When plasma-free ALD of Ir metal on Ir(111) by successive pulses of IrCl(CO)3, HI and H2 (doses: 10 Pa for 2 s then 100 Pa for 10 s then 100 Pa for 10 s, with 5 s purges) is calculated with a mean-field microkinetic model on r2SCAN+rVV10//rev-vdW-DF2 (worse than guessing on published processes) (remark: this model missed its lab check; the model has no sink for the precursor's carbon, so any that stays limits growth; self-limited growth), the net growth per cycle (GPC) of Ir at 200 °C is 9.6 atoms/nm² and the net growth per cycle (GPC) of Ir at 300 °C is 12 atoms/nm².